Simulation summary

Zr2B2N (P-6m2); r²SCAN; bulk modulus 250 GPa